DFT results

With r2SCAN, we obtain for CaMgGa₃ (space group Cmcm) a Ca-site V_zz of -0.28 ×10²¹ V/m², a (V_xx − V_yy)/V_zz at the Ca site of 0.88, an absolute value of the nuclear quadrupole coupling constant of calcium of 0.274 MHz, a position of the highest-frequency peak in the calcium NQR spectrum of 0.054 MHz, a Mg-site V_zz of -1.39 ×10²¹ V/m² and a (V_xx − V_yy)/V_zz at the Mg site of 0.36.
Calculations on NaCe₄S₅ (space group I4/m) with r2SCAN yield a Na-site V_zz of -0.21 ×10²¹ V/m², a (V_xx − V_yy)/V_zz at the Na site of 0.00, an absolute value of the nuclear quadrupole coupling constant of sodium of 0.534 MHz and a position of the highest-frequency peak in the sodium NQR spectrum of 0.267 MHz.
Calculations on Ti₃CrIr₁₂ (space group P4/mmm) with r2SCAN yield a Cr-site V_zz of -0.96 ×10²¹ V/m², a (V_xx − V_yy)/V_zz at the Cr site of 0.00, an absolute value of the nuclear quadrupole coupling constant of chromium of 3.48 MHz and a position of the highest-frequency peak in the chromium NQR spectrum of 1.74 MHz.
With r2SCAN+rVV10, we obtain for Tl2Ca(SeO3)2 (space group C2/m) a Tl-site V_zz of 12.5 ×10²¹ V/m², a (V_xx − V_yy)/V_zz at the Tl site of 0.89, a Ca-site V_zz of 2.47 ×10²¹ V/m², a (V_xx − V_yy)/V_zz at the Ca site of 0.16, an absolute value of the nuclear quadrupole coupling constant of calcium of 2.43 MHz and a position of the highest-frequency peak in the calcium NQR spectrum of 0.520 MHz.
With r2SCAN, we obtain for Y₂NiS (space group Cmcm) a Ni-site V_zz of 3.81 ×10²¹ V/m², a (V_xx − V_yy)/V_zz at the Ni site of 0.26, an absolute value of the nuclear quadrupole coupling constant of nickel of 14.9 MHz, a position of the highest-frequency peak in the nickel NQR spectrum of 7.54 MHz, a S-site V_zz of -0.55 ×10²¹ V/m² and a (V_xx − V_yy)/V_zz at the S site of 0.54.
Calculations on NbMn₃Pt₁₂ (space group P4/mmm) with r2SCAN yield a Nb-site V_zz of -0.33 ×10²¹ V/m², a (V_xx − V_yy)/V_zz at the Nb site of 0.00, an absolute value of the nuclear quadrupole coupling constant of niobium of 2.57 MHz and a position of the highest-frequency peak in the niobium NQR spectrum of 0.429 MHz.
Calculations on TlInBi (space group P6̄m2) with r2SCAN+rVV10 yield a Tl-site V_zz of -3.74 ×10²¹ V/m², a (V_xx − V_yy)/V_zz at the Tl site of 0.00, an In-site V_zz of -3.97 ×10²¹ V/m², a (V_xx − V_yy)/V_zz at the In site of 0.00, an absolute value of the nuclear quadrupole coupling constant of indium of 74.1 MHz and a position of the highest-frequency peak in the indium NQR spectrum of 12.4 MHz.
Calculations on SrMg2Ga2 (space group I4/mmm) with r2SCAN yield a Sr-site V_zz of 3.48 ×10²¹ V/m², a (V_xx − V_yy)/V_zz at the Sr site of 0.00, an absolute value of the nuclear quadrupole coupling constant of strontium of 25.7 MHz, a position of the highest-frequency peak in the strontium NQR spectrum of 4.28 MHz, a Mg-site V_zz of -0.34 ×10²¹ V/m² and a (V_xx − V_yy)/V_zz at the Mg site of 0.00.
Calculations on NaLaCl₄ (space group C2/c) with r2SCAN+rVV10 yield a Na-site V_zz of 0.35 ×10²¹ V/m², a (V_xx − V_yy)/V_zz at the Na site of 0.96, an absolute value of the nuclear quadrupole coupling constant of sodium of 0.875 MHz, a position of the highest-frequency peak in the sodium NQR spectrum of 0.501 MHz, a La-site V_zz of 4.85 ×10²¹ V/m² and a (V_xx − V_yy)/V_zz at the La site of 0.19.
Calculations on CdScO(AsO4) (space group C2/c) with r2SCAN yield an As-site V_zz of 2.30 ×10²¹ V/m², a (V_xx − V_yy)/V_zz at the As site of 0.94, an absolute value of the nuclear quadrupole coupling constant of arsenic of 17.3 MHz and a position of the highest-frequency peak in the arsenic NQR spectrum of 9.83 MHz.
With r2SCAN, we obtain for Y₃Ni₃Si (space group C2/m) a Si-site V_zz of 0.83 ×10²¹ V/m² and a (V_xx − V_yy)/V_zz at the Si site of 0.98.
With r2SCAN, we obtain for Ca8Mg2Pt (space group C2/m) a Mg-site V_zz of -0.47 ×10²¹ V/m², a (V_xx − V_yy)/V_zz at the Mg site of 0.91, an absolute value of the nuclear quadrupole coupling constant of magnesium of 2.26 MHz and a position of the highest-frequency peak in the magnesium NQR spectrum of 0.607 MHz.
Calculations on Ba2Pd (space group P63mc) with r2SCAN+rVV10 yield a Pd-site V_zz of -0.93 ×10²¹ V/m², a (V_xx − V_yy)/V_zz at the Pd site of 0.00, an absolute value of the nuclear quadrupole coupling constant of palladium of 14.9 MHz and a position of the highest-frequency peak in the palladium NQR spectrum of 4.48 MHz.
Calculations on BaMgSn (space group P4/nmm) with r2SCAN yield a Ba-site V_zz of 4.53 ×10²¹ V/m², a (V_xx − V_yy)/V_zz at the Ba site of 0.00, an absolute value of the nuclear quadrupole coupling constant of barium of 25.9 MHz, a position of the highest-frequency peak in the barium NQR spectrum of 12.9 MHz, a Mg-site V_zz of -0.19 ×10²¹ V/m² and a (V_xx − V_yy)/V_zz at the Mg site of 0.00.
With r2SCAN+U, we obtain for Rb₂UBr₅ (space group Pnma) a Rb-site V_zz of 1.64 ×10²¹ V/m², a (V_xx − V_yy)/V_zz at the Rb site of 0.99, an absolute value of the nuclear quadrupole coupling constant of rubidium of 5.31 MHz and a position of the highest-frequency peak in the rubidium NQR spectrum of 3.06 MHz.
Calculations on HfZr₂Ni₄Ge₄ (space group Immm) with r2SCAN yield a Hf-site V_zz of 3.32 ×10²¹ V/m², a (V_xx − V_yy)/V_zz at the Hf site of 0.63, an absolute value of the nuclear quadrupole coupling constant of hafnium of 271 MHz, a position of the highest-frequency peak in the hafnium NQR spectrum of 55.6 MHz, a Zr-site V_zz of -3.84 ×10²¹ V/m² and a (V_xx − V_yy)/V_zz at the Zr site of 0.77.
With r2SCAN+U, we obtain for NaPu(HF₂)₂F₂ (space group P2₁/c) a Na-site V_zz of -1.28 ×10²¹ V/m², a (V_xx − V_yy)/V_zz at the Na site of 0.83, an absolute value of the nuclear quadrupole coupling constant of sodium of 3.21 MHz, a position of the highest-frequency peak in the sodium NQR spectrum of 1.78 MHz, a H-site V_zz of 0.86 ×10²¹ V/m² and a (V_xx − V_yy)/V_zz at the H site of 0.14.
Calculations on Sc₂Fe₂CP₂ (space group C2/m) with r2SCAN yield a Sc-site V_zz of 1.61 ×10²¹ V/m², a (V_xx − V_yy)/V_zz at the Sc site of 0.46, an absolute value of the nuclear quadrupole coupling constant of scandium of 8.59 MHz, a position of the highest-frequency peak in the scandium NQR spectrum of 1.80 MHz, a Fe-site V_zz of -1.88 ×10²¹ V/m² and a (V_xx − V_yy)/V_zz at the Fe site of 0.19.
With r2SCAN, we obtain for KBiW2O8 (space group C2/c) a K-site V_zz of -0.41 ×10²¹ V/m², a (V_xx − V_yy)/V_zz at the K site of 0.46, an absolute value of the nuclear quadrupole coupling constant of potassium of 0.597 MHz, a position of the highest-frequency peak in the potassium NQR spectrum of 0.309 MHz, a Bi-site V_zz of 14.4 ×10²¹ V/m² and a (V_xx − V_yy)/V_zz at the Bi site of 0.11.
With r2SCAN, we obtain for K₃Sc₃ZrS₈ (space group R3̄m) a K-site V_zz of -2.54 ×10²¹ V/m², a (V_xx − V_yy)/V_zz at the K site of 0.51, an absolute value of the nuclear quadrupole coupling constant of potassium of 3.70 MHz, a position of the highest-frequency peak in the potassium NQR spectrum of 1.93 MHz, a Sc-site V_zz of -0.40 ×10²¹ V/m² and a (V_xx − V_yy)/V_zz at the Sc site of 0.60.
Calculations on Mg3RhIn (space group C2/m) with r2SCAN yield a Rh-site V_zz of 2.97 ×10²¹ V/m², a (V_xx − V_yy)/V_zz at the Rh site of 0.80, an In-site V_zz of -10.7 ×10²¹ V/m², a (V_xx − V_yy)/V_zz at the In site of 0.45, an absolute value of the nuclear quadrupole coupling constant of indium of 199 MHz and a position of the highest-frequency peak in the indium NQR spectrum of 32.6 MHz.
With r2SCAN, we obtain for Nb2Rh9Cu (space group P4/mmm) a Nb-site V_zz of -0.79 ×10²¹ V/m², a (V_xx − V_yy)/V_zz at the Nb site of 0.00, an absolute value of the nuclear quadrupole coupling constant of niobium of 6.13 MHz, a position of the highest-frequency peak in the niobium NQR spectrum of 1.02 MHz, a Cu-site V_zz of 0.76 ×10²¹ V/m² and a (V_xx − V_yy)/V_zz at the Cu site of 0.00.
Calculations on Sn6SiO8 (space group P63mc) with r2SCAN yield a Si-site V_zz of -0.21 ×10²¹ V/m² and a (V_xx − V_yy)/V_zz at the Si site of 0.00.
Calculations on Sr₈PtSi₂O₁₄ (space group C2) with r2SCAN yield a Si-site V_zz of -0.63 ×10²¹ V/m² and a (V_xx − V_yy)/V_zz at the Si site of 0.20.
Calculations on MgPt₃B (space group C2) with r2SCAN yield a B-site V_zz of 0.75 ×10²¹ V/m², a (V_xx − V_yy)/V_zz at the B site of 0.93, an absolute value of the nuclear quadrupole coupling constant of boron of 0.736 MHz and a position of the highest-frequency peak in the boron NQR spectrum of 0.418 MHz.
Calculations on LuInF₆ (space group Fm3̄m) with r2SCAN yield a Lu-site V_zz of 0.00 ×10²¹ V/m², an In-site V_zz of 0.00 ×10²¹ V/m², a F-site V_zz of 9.43 ×10²¹ V/m² and a (V_xx − V_yy)/V_zz at the F site of 0.00.
With r2SCAN+U, we obtain for AgMnF₄ (space group P2₁/c) an Ag-site V_zz of 6.71 ×10²¹ V/m², a (V_xx − V_yy)/V_zz at the Ag site of 0.85, a Mn-site V_zz of -2.21 ×10²¹ V/m², a (V_xx − V_yy)/V_zz at the Mn site of 0.42, an absolute value of the nuclear quadrupole coupling constant of manganese of 17.7 MHz and a position of the highest-frequency peak in the manganese NQR spectrum of 5.14 MHz.
With r2SCAN+rVV10, we obtain for TlAgZrTeSeS (space group P2₁/m) a S-site V_zz of -1.72 ×10²¹ V/m², a (V_xx − V_yy)/V_zz at the S site of 0.43, an absolute value of the nuclear quadrupole coupling constant of sulfur of 2.89 MHz and a position of the highest-frequency peak in the sulfur NQR spectrum of 1.49 MHz.
With r2SCAN, we obtain for K3Cd4F12 (space group Im-3) a F-site V_zz of 11.8 ×10²¹ V/m² and a (V_xx − V_yy)/V_zz at the F site of 0.06.
Calculations on NaCu(SO₄)₂ (space group C2/m) with r2SCAN yield a Na-site V_zz of -0.98 ×10²¹ V/m², a (V_xx − V_yy)/V_zz at the Na site of 0.59, an absolute value of the nuclear quadrupole coupling constant of sodium of 2.46 MHz, a position of the highest-frequency peak in the sodium NQR spectrum of 1.30 MHz, a Cu-site V_zz of -1.27 ×10²¹ V/m² and a (V_xx − V_yy)/V_zz at the Cu site of 0.34.
With r2SCAN+rVV10, we obtain for SbBO₃ (space group P1̄) a Sb-site V_zz of -35.8 ×10²¹ V/m², a (V_xx − V_yy)/V_zz at the Sb site of 0.14, an absolute value of the nuclear quadrupole coupling constant of antimony of 470 MHz, a position of the highest-frequency peak in the antimony NQR spectrum of 140 MHz, a B-site V_zz of 2.68 ×10²¹ V/m² and a (V_xx − V_yy)/V_zz at the B site of 0.19.
Calculations on NaLi₂AlF₆ (space group R3) with r2SCAN yield a Na-site V_zz of 0.29 ×10²¹ V/m², a (V_xx − V_yy)/V_zz at the Na site of 0.00, an absolute value of the nuclear quadrupole coupling constant of sodium of 0.727 MHz, a position of the highest-frequency peak in the sodium NQR spectrum of 0.364 MHz, an Al-site V_zz of 0.009 ×10²¹ V/m² and a (V_xx − V_yy)/V_zz at the Al site of 0.00.